First-principles data

At the DFT (r2SCAN) level, InIrGd4 (F-43m, cubic) shows a mean atomic volume of 27.2 Å³/atom.
According to DFT (r2SCAN), NbTiZrHf (P4mm, tetragonal) has a mean atomic volume of 20.3 Å³/atom.